First-principles data

With r²SCAN, we obtain for As replacing Se (next to 1 Hg and 3 Zn) in HgZn3Se2Te2 (space group R3m) (12.5% As doping) (remark: doubtful: the moment doesn't fit the electron count, so bands are partly filled on this k-mesh) a theoretical widest gap near the Fermi level of 0.322 eV and a theoretical gap between filled and empty levels of 0.000 eV.

With r²SCAN, we obtain for Zr3TaSi2(110) surface (space group Fmm2) (9.0 Å thick film) a mean distance to the nearest neighbour of 2.685 Å, a distance between the film's outermost nuclei of 7.807 Å and a shortest distance between two atoms of 2.558 Å.

With HSE06, we obtain for strontium iron niobate(010) surface (space group P2_1/c) (8.3 Å thick film) (remark: not the ground state) a surface energy of 1.2 J/m².

With HSE06, we obtain for Y replacing Nb (7-fold site) in Nb5Te4 (space group I4/m) (1 in every 15 substituted) (remark: doubtful: the cells may differ in a second way, such as a distortion that only some of them made, so their differences needn't come from the stated change) a density of states within about 0.4 eV of the Fermi level of 0.271 states/eV per atom.

Calculations on neutral H at an interstitial site in Hf4NbN4 (space group I4/m) (supercell of 36 atoms) with r2SCAN+SOC yield a density of states within about 0.4 eV of the Fermi level of 0.273 states/eV per atom.

With r2SCAN+SOC, we obtain for the (100) surface of CdHg4SSe4 (space group I-4m2) (6.4 Å film) (remark: doubtful: it includes the strain energy of another functional's geometry) a surface energy of 0.3 J/m².

With r²SCAN, we obtain for Zr3AlSe (space group Cmcm) a volume of 22 Å³ per atom.

Calculations on neutral interstitial Zn in LaPt2Zn2 (space group P4/mmm) (supercell of 30 atoms) with r2SCAN+SOC yield a density of states within about 0.4 eV of the Fermi level of 0.460 states/eV per atom.

With PBEsol, we obtain for a neutral As monovacancy (site 4 of 5) in In5Al3P3As5 (space group Pm) (supercell of 32 atoms) (remark: doubtful) a net spin moment of the cell of 0.332 μB and a largest spin moment on one atom of 0.030 μB.

Calculations on a neutral O monovacancy in CaRuO4 (space group I4_1) (24 atoms per supercell, pure elements as reference) with HSE06 (remark: doubtful: it includes the strain energy of another functional's geometry) yield a defect formation energy of 1.9 eV.

With r²SCAN, we obtain for Mo replacing Nb (site 3 of 5) in Nb14VSn (space group P4/mmm) (1 in every 28 substituted) a substitution energy of -0.1 eV.

Calculations on Se replacing Te (next to 3 Cr and 1 Mn) in Cr3Mn3Te8 (space group R-3m) (1 in every 16 substituted) with PET-OMat-S (machine-learned potential) yield a substitution energy of -0.4 eV.